According to r2SCAN+rVV10, the (010) face of monoclinic Ga₆P₅Sb in Cm (slab thickness = 11.7 Å) has a surface energy σ of 1.08 J m⁻².
According to HSE06, the (010) face of orthorhombic SnPtO₄ in Cmmm (slab thickness = 9.9 Å) has an ionization potential (IP) of 6.85 eV.
At the PBEsol level, AuAgCu2 in Pmmm (remark: without LO-TO splitting) shows a top zone-centre optical mode of 208 cm-1.
At the HISS level, the (100) surface of CaPdNiP2 in I-4m2 (8.0 Å film) (remark: doubtful: it includes the strain energy of another functional's geometry) shows a surface energy σ of 1.08 J m⁻².
According to r2SCAN+SOC, V(Sb)× (site 2 of 3) in tetragonal Sr₂PtNi₃Sb₄ in P4̄m2 (30-atom simulation cell, with respect to the elemental phases) (remark: doubtful: it includes the strain energy of another functional's geometry) has an energy of formation of 1.42 eV.
According to HSE06, Co(Ga) in Ti₂GaN MAX phase (sublattice concentration 1/8) has a substitution energy E_sub of 2.13 eV.
According to r2SCAN, the (010) face of monoclinic CoPdNi₃ in Cm (slab thickness = 5.1 Å) has a surface energy σ of 2.18 J m⁻².
At the r2SCAN level, the (010) face of monoclinic Ca₃Ga₄Al₂ in C2/m (slab thickness = 4.4 Å) shows a density of states within about 0.2 eV of the Fermi energy of 0.619 states/eV per atom.
According to HSE06, Sb(Ge) (site 3 of 3) in hexagonal ScMn₆Ge₆ in P6/mmm (sublattice concentration 1/18) (remark: doubtful: it includes the strain energy of another functional's geometry) has a substitution energy E_sub of -0.38 eV.
At the r2SCAN+rVV10 level, V(F)× (site 3 of 3) in monoclinic chromium pentafluoride (CrF₅) in C2/c (36-atom supercell) shows an average outward relaxation of the first-neighbor shell around the defect of 0.262 angstrom and a greatest distance moved by any host atom of 0.743 angstrom.
At the MACE-MPA-0 (machine-learned potential) level, monoclinic TlIn₂N₃O₆ in C2 (remark: doubtful: it relaxed to a cell whose proportions differ from the given one's by over 8%) shows a formation energy from the elements of -0.52 eV atom⁻¹.
At the HISS+SOC level, the (010) surface of Na2PtS2 in Immm (6.6 Å film) shows a calculated lowest direct bandgap of 3.441 eV.
At the HSE06 level, V(Y)× in monoclinic Y₂Cu₂Ga in C2/m (35-atom supercell) shows a density of states within about 0.4 eV of the Fermi energy of 0.534 states/eV per atom.
According to HISS, the (112̄0) face of rhombohedral CoCu₆Al in R3̄m (slab thickness = 6.0 Å) has a density of states within about 0.2 eV of the Fermi energy of 0.253 states/eV per atom, a spin polarization near the Fermi level of -8.09 % and a max. atomic spin moment ms of 1.945 μB.
According to PBEsol, Cd(Ti) in C54 titanium disilicide in Fddd (sublattice concentration 1/12) has a density of states within about 0.4 eV of the Fermi energy of 0.371 states/eV per atom.
According to r2SCAN, the (010) face of monoclinic Ta₂Se₃ in P2₁/m (slab thickness = 8.4 Å) has a calculated bandgap energy of 0.00 eV.
According to AM05, the (010) face of orthorhombic LaCrS₃ in Pnma (slab thickness = 7.5 Å) (remark: doubtful: it includes the strain energy of another functional's geometry) has a surface energy σ of 0.88 J m⁻².
At the HSE06+D3 level, an isolated sheet of monoclinic TiSn₂S₂Se₄ in C2/m (N = 2 layers) shows a calculated bandgap energy of 0.69 eV.
At the HSE06 level, the (110) surface of MgSO4 in I41/amd (4.7 Å film) shows a mean distance to the closest neighbouring atom of 1.575 angstrom, a geometric slab thickness excluding atomic radii of 4.149 angstrom and a minimum interatomic distance of 1.461 angstrom.
At the ωB97X level, Ruddlesden–Popper Sr₃Ti₂O₇ in I4/mmm shows a calculated maximum gap around the Fermi energy of 8.582 eV and a calculated HOMO-LUMO energy gap ΔEHL of 8.582 eV. Experiment gives Sr3Ti2O7 (I4/mmm) a band gap of 3.2 eV (layered perovskite).
According to PBEsol, a thin (101̄0)-oriented layer of FeCo₄Pt (approx. thickness 10 Å, Ni instead of the outermost Co) has a work function φ of 4.48 eV.
At the r2SCAN level, As(Ti) in cubic dititanium carbide (sublattice concentration 1/32) shows an a-axis lattice constant of 8.633 angstrom, a mean distance between the dopant and its 3 nearest neighbours of 2.569 angstrom and a per-atom volume change ΔV/V0 of 0.470 %.
At the MACE-MPA-0 (machine-learned potential) level, tetragonal Mn₂Pd₃ in I4/mmm (remark: not the ground state; without LO-TO splitting) shows a top zone-centre optical mode of 216 cm-1.
According to HSEsol, the (100) face of orthorhombic MoIr₂ in Pnma (slab thickness = 4.8 Å) has a density of states within about 0.2 eV of the Fermi energy of 0.674 states/eV per atom.